compound	system	method	remark	electronic reaction energy [eV]	reaction free energy with each gas at 1 bar (200 °C) [eV]	reaction free energy with each gas at 1 bar (300 °C) [eV]	reaction free energy with each gas at 1 bar (400 °C) [eV]
reaction Ti(C6H6)2(g) + 9/2 [AlH(CH3)2]2(g) → Al3Ti(s) + 6 Al(CH3)3(g) + 2 C6H6(g) + 9/2 H2(g)	-	optB88-vdW//rev-vdW-DF2	this method missed its lab check, putting depositions too far uphill	1.93	-3.00	-3.95	-4.90
reaction Rh(cod)Cp(g) + 13 O2(g) → Rh(s) + 13 CO2(g) + 17/2 H2(g)	cod: 1,5-cyclooctadiene	RPBE//rev-vdW-DF2	this method missed its lab check, putting depositions too far uphill	-50.97	-56.36	-57.23	-58.14
reaction MoCp(CO)2(NO)(g) + 4 H2O(g) → Mo(s) + 7 CO(g) + 13/2 H2(g) + 1/2 N2(g)	-	rev-vdW-DF2	this method missed its lab check, putting depositions too far uphill	8.33	0.90	-0.32	-1.55
the reaction Ru(C6H6)(chd)(g) + 24 O3(g) → Ru(s) + 12 CO2(g) + 7 H2(g) + 24 O2(g)	chd: 1,3-cyclohexadiene	RPBE//rev-vdW-DF2	this method missed its lab check, putting depositions too far uphill	-83.29	-95.87	-98.33	-100.75
reaction Ni(iPr-dad)2(g) + 1/2 Si2Cl6(g) + 3/2 H2(g) → NiSi(s) + 4 CH3C(CH2)NH2(g) + 2 C2H2(g) + 3 HCl(g)	iPr-dad: 1,4-diisopropyl-1,4-diazabutadiene	RPBE//rev-vdW-DF2	this method missed its lab check, putting depositions too far uphill	5.23	-0.26	-1.32	-2.39
reaction 7/4 NiSi2(s) + SiH3N(CH3)2(g) → 1/4 Si3N4(s) + 7/4 NiSi(s) + 2 SiC(s) + 9/2 H2(g)	-	r2SCAN+rVV10//rev-vdW-DF2	not checked against measurements	-2.15	-4.36	-4.67	-5.00
the reaction Ni(tmeda)Cl2(g) + 3/2 Si2H6(g) → NiSi2(s) + tmeda(g) + SiCl2(g) + 9/2 H2(g)	tmeda: tetramethylethylenediamine	rev-vdW-DF2	this method missed its lab check, putting depositions too far uphill	-1.15	-3.80	-4.28	-4.77
reaction Mo((CH3)3CN)2(N(CH3)2)2(g) + 2 SiH4(g) → MoSi2(s) + (CH3)3CNH2(g) + CH3C(CH2)CH3(g) + 2 CH3NCH2(g) + 3 H2(g) + NH3(g)	-	optB88-vdW//rev-vdW-DF2	this method missed its lab check, putting depositions too far uphill	0.47	-2.94	-3.62	-4.30